DFT results

Ba2Pt6CuSi in R-3m, No. 166 by DFT-r2SCAN => reflectivity at 450 nm 52 %, reflectivity at 550 nm 52 %, reflectivity at 633 nm 54 %, reflectivity at 650 nm 54 %
SrNbO3 in Cmcm, No. 63 by DFT-r2SCAN => reflectivity at 450 nm 12 %, reflectivity at 550 nm 35 %, reflectivity at 633 nm 38 %, reflectivity at 650 nm 38 %
Mg5Pd2Ga5 in C2/m, No. 12 by DFT-r2SCAN => reflectivity at 450 nm 70 %, reflectivity at 550 nm 68 %, reflectivity at 633 nm 69 %, reflectivity at 650 nm 70 %
SrYCu2 in Amm2, No. 38 by DFT-r2SCAN => reflectivity at 450 nm 47 %, reflectivity at 550 nm 58 %, reflectivity at 633 nm 69 %, reflectivity at 650 nm 70 %
LaTaSi3 in P63/mmc, No. 194 by DFT-r2SCAN => reflectivity at 450 nm 48 %, reflectivity at 550 nm 50 %, reflectivity at 633 nm 50 %, reflectivity at 650 nm 50 %
Ca2Cu2Al in Immm, No. 71 by DFT-r2SCAN => reflectivity at 450 nm 65 %, reflectivity at 550 nm 71 %, reflectivity at 633 nm 73 %, reflectivity at 650 nm 73 %
NaCu4Sb2 in R-3m, No. 166 by DFT-r2SCAN => reflectivity at 450 nm 45 %, reflectivity at 550 nm 45 %, reflectivity at 633 nm 40 %, reflectivity at 650 nm 39 %
Sc5Al2Sb in I4/mcm, No. 140 by DFT-r2SCAN => reflectivity at 450 nm 42 %, reflectivity at 550 nm 47 %, reflectivity at 633 nm 52 %, reflectivity at 650 nm 53 %
half-Heusler MgAgSb by r²SCAN+rVV10 => reflectivity at 450 nm 51 %, reflectivity at 550 nm 43 %, reflectivity at 633 nm 42 %, reflectivity at 650 nm 42 %
Lu2BiO2 in I4/mmm, No. 139 by DFT-r2SCAN => reflectivity at 450 nm 16 %, reflectivity at 550 nm 44 %, reflectivity at 633 nm 65 %, reflectivity at 650 nm 66 %
Ti4VIr3 in Pmmm, No. 47 by DFT-r2SCAN => reflectivity at 450 nm 51 %, reflectivity at 550 nm 59 %, reflectivity at 633 nm 61 %, reflectivity at 650 nm 60 %
Pd6SnTeS in I4mm, No. 107 by DFT-r2SCAN => reflectivity at 450 nm 60 %, reflectivity at 550 nm 58 %, reflectivity at 633 nm 65 %, reflectivity at 650 nm 65 %
Ca4Ga2Sn5 in P2/m by DFT-r2SCAN => reflectivity at 450 nm 66 %, reflectivity at 550 nm 68 %, reflectivity at 633 nm 71 %, reflectivity at 650 nm 71 %
Sc2MoNi9 in P4/mmm, No. 123 by DFT-r2SCAN => reflectivity at 450 nm 63 %, reflectivity at 550 nm 67 %, reflectivity at 633 nm 61 %, reflectivity at 650 nm 61 %
ScPtCu in Cmcm, No. 63 by DFT-r2SCAN => reflectivity at 450 nm 50 %, reflectivity at 550 nm 50 %, reflectivity at 633 nm 53 %, reflectivity at 650 nm 56 %
Ag9ZnGa2 in P4/mmm by DFT-r2SCAN => reflectivity at 450 nm 79 %, reflectivity at 550 nm 87 %, reflectivity at 633 nm 88 %, reflectivity at 650 nm 88 %
Mg4Pd5Pt4 in I4/m by DFT-r2SCAN => reflectivity at 450 nm 57 %, reflectivity at 550 nm 62 %, reflectivity at 633 nm 64 %, reflectivity at 650 nm 64 %
Sr6Au5As in Immm, No. 71 by DFT-r2SCAN => reflectivity at 450 nm 32 %, reflectivity at 550 nm 43 %, reflectivity at 633 nm 49 %, reflectivity at 650 nm 51 %
NbFeNiRu in Pmmm, No. 47 by DFT-r2SCAN => reflectivity at 450 nm 64 %, reflectivity at 550 nm 65 %, reflectivity at 633 nm 64 %, reflectivity at 650 nm 64 %
LaAu2Ga3 in P6/mmm, No. 191 by DFT-r2SCAN => reflectivity at 450 nm 59 %, reflectivity at 550 nm 62 %, reflectivity at 633 nm 65 %, reflectivity at 650 nm 66 %
Zr4Fe5Al in P4/mmm, No. 123 by DFT-r2SCAN => reflectivity at 450 nm 54 %, reflectivity at 550 nm 53 %, reflectivity at 633 nm 56 %, reflectivity at 650 nm 56 %
Ti3Rh2Cu in Cmmm, No. 65 by DFT-r2SCAN => reflectivity at 450 nm 42 %, reflectivity at 550 nm 40 %, reflectivity at 633 nm 46 %, reflectivity at 650 nm 49 %
Ag4Zn8Ge in Pmm2, No. 25 by DFT-r2SCAN => reflectivity at 450 nm 70 %, reflectivity at 550 nm 76 %, reflectivity at 633 nm 76 %, reflectivity at 650 nm 76 %
Y2NS in R-3m, No. 166 by DFT-r2SCAN => reflectivity at 450 nm 9 %, reflectivity at 550 nm 25 %, reflectivity at 633 nm 50 %, reflectivity at 650 nm 52 %
Sr4SnRuO8 in P4/mmm, No. 123 by DFT-r2SCAN => reflectivity at 450 nm 15 %, reflectivity at 550 nm 17 %, reflectivity at 633 nm 13 %, reflectivity at 650 nm 13 %
TiRhPdZn in F-43m, No. 216 by DFT-r2SCAN => reflectivity at 450 nm 49 %, reflectivity at 550 nm 46 %, reflectivity at 633 nm 50 %, reflectivity at 650 nm 51 %
BaMg11Ag in C2/m, No. 12 by DFT-r2SCAN => reflectivity at 450 nm 80 %, reflectivity at 550 nm 80 %, reflectivity at 633 nm 80 %, reflectivity at 650 nm 80 %
La4AsPSe2 in P2/m, No. 10 by r²SCAN+rVV10 => reflectivity at 450 nm 28 %, reflectivity at 550 nm 24 %, reflectivity at 633 nm 15 %, reflectivity at 650 nm 14 %
NbV2C in Cmcm by DFT-r2SCAN => reflectivity at 450 nm 53 %, reflectivity at 550 nm 53 %, reflectivity at 633 nm 54 %, reflectivity at 650 nm 54 %
Ag3Zn3Ga2 in C2/m by DFT-r2SCAN => reflectivity at 450 nm 75 %, reflectivity at 550 nm 75 %, reflectivity at 633 nm 77 %, reflectivity at 650 nm 77 %
Y2ScMg in Imm2, No. 44 by DFT-r2SCAN => reflectivity at 450 nm 53 %, reflectivity at 550 nm 56 %, reflectivity at 633 nm 59 %, reflectivity at 650 nm 58 %
Y2Pd3CuAl4 in P-4m2, No. 115 by DFT-r2SCAN => reflectivity at 450 nm 43 %, reflectivity at 550 nm 66 %, reflectivity at 633 nm 74 %, reflectivity at 650 nm 75 %